RPBE gives NO on unpassivated, bare Pd(111) (molecular adsorption, coverage 0.95 nm⁻²) a shortest bond from adsorbate N to surface Pd of 2.04 Å.